Simulation summary

| Compound | System | Theory | Remark | Log10 of the equilibrium fractional coverage by the intact molecule, ignoring reactions (250 °C) |
|---|---|---|---|---|
| bare amorphous HfO2 | bis(ethylcyclopentadienyl)ruthenium adsorbed on a full inhibitor layer of (dimethylamino)trimethylsilane (bound by SiMe3(NMe2) → SiC3H9* + C2H6N*; 0.8 per nm²), 1.19 nm² cell, gas at 10 Pa | transition-state theory on optB88-vdW//r2SCAN+rVV10 | not checked against measurements; one patch of a glass that a learned potential made; with estimated vibrations | -2.7 |
| clean TiN(100) surface | trimethylgallium adsorbed on a full inhibitor layer of butanethiol (bound by BuSH → C4H9S* + ½ H2; 5.6 per nm²), less one molecule per cell,, 1.78 nm² periodic slab, gas held at 10 Pa | transition-state theory on optB88-vdW//r2SCAN+rVV10 | not checked against measurements; the reference layer relaxed to a lower form; with estimated vibrations | -7.7 |